Simulation summary

Formula & Case & Method & Remark & Result \\
\hline
amorphous SiO$_{2}$ with a surface F coverage of 4.1 nm⁻² & etch step (*O)SiF3 + HCl(g) → *OH + SiClF3(g) (HCl breaking the last Si-O back bond; once the site has reacted with 1 HF), initial d(Si-F) = 1.56, 1.57, 1.57 Å and d(Si-O) = 1.61 Å at the reacting Si, 1.61 Å bond broken, cell area 1.45 nm² & transition-state theory on HSE06-D3(BJ)//r2SCAN+rVV10 with a CCSD(T) cluster correction & r2SCAN+rVV10 missed its lab check on barriers; one patch of a glass that a learned potential made; one site of one small amorphous model; the surface is metastable, as it has a lower form & log10(r/s⁻¹) for barrier crossing per vacant site from the gas at 1 Torr and 25 °C -21.8; log10(r/s⁻¹) for barrier crossing per vacant site from the gas at 1 Torr and 250 °C -11.4; log10(r/s⁻¹) for barrier crossing per vacant site from the gas at 1 Torr and 600 °C -5.8; log₁₀ of the surface reaction rate constant k (s⁻¹) from the adsorbed state at 25 °C -15.1 \\
Si(110) with a monolayer of H (one on each outermost Si atom) & etch step (*Si)(*SiH)2SiH + H2(g) → (*Si)(*SiH)SiH2 + *SiH2 (H2 breaking the Si-Si chain bond), A$_{cell}$ = 1.25 nm² & transition-state theory on HSE06-D3(BJ)//r2SCAN+rVV10 with a CCSD(T) cluster correction & r2SCAN+rVV10 missed its lab check on barriers & log10(r/s⁻¹) for barrier crossing per vacant site from the gas at 1 Torr and 25 °C -49.0; log10(r/s⁻¹) for barrier crossing per vacant site from the gas at 1 Torr and 250 °C -26.1; log10(r/s⁻¹) for barrier crossing per vacant site from the gas at 1 Torr and 600 °C -13.9 \\